DFT results

BaSrN6Cl2 in Pm by DFT (LDA) (remark: doubtful: it includes the strain energy of another functional's geometry) → formation energy per atom -1.18 eV/atom
MgCN₂ in No. 122 by PET-OMat-S (machine-learned potential) → formation energy per atom -0.64 eV/atom [experiment: MgCN2 (R-3m): formation enthalpy -60.3 kcal/mol (298 K)]
ZnAuGe in No. 216 by SevenNet-l3i5 (machine-learned potential) → aggregate compressional wave velocity VP 2.977 km s⁻¹, polycrystalline transverse sound velocity 0.540 km s⁻¹, Debye temperature derived from elastic moduli 68.17 K
PdNbS₂ in No. 187 by DFT-PBEsol → ⟨ρλ⟩ (orientational average) 18.78 10⁻¹⁶ Ω m², in-plane ρ0 × λ (⊥ c) 16.95 10⁻¹⁶ Ω m², ρλ along the c-axis 23.95 10⁻¹⁶ Ω m², ν_VRH 0.321, aggregate compressional wave velocity VP 5.514 km s⁻¹, polycrystalline transverse sound velocity 2.829 km s⁻¹
PtHf₂S₅Se in No. 156, ε_[1-100] = -1%, uniaxial by r2SCAN+D3(BJ) → cell volume per atom 21.4 Å³ per atom
Al₂Ag₂Se₃Te in No. 5, (001) in-plane biaxial strain of -2% by DFT-r2SCAN → energy relative to the unstrained structure 4.307 meV atom⁻¹, average in-plane normal stress (+ tensile, − compressive) -1.327 GPa
GaScN₂ in No. 129 by PET-OMAD-S (machine-learned potential) → formation energy per atom -1.12 eV/atom
RbMgBiBr6 in P312 by DFT-PBEsol → GH 4.94 GPa, Young's modulus (Voigt–Reuss–Hill average) 13.11 GPa, elastic stiffness constant C11 26.75 GPa, elastic stiffness constant C12 14.47 GPa, elastic stiffness constant C13 9.37 GPa
Ga₃Ag₂Ta in No. 99 by optB88-vdW (remark: doubtful) → density of states within about 0.2 eV of the Fermi energy 0.450 states/eV per atom
NaRhSSe in R3m by WC → cell volume per atom 19.3 Å³ per atom
NaBaOH in P4/nmm by revTPSS (remark: doubtful) → directionally averaged hole effective mass (harmonic mean) 1.615 m_0
Ga₃In₂As₅ in No. 119 by SevenNet-l3i5 (machine-learned potential) → cell volume per atom 26.1 Å³ per atom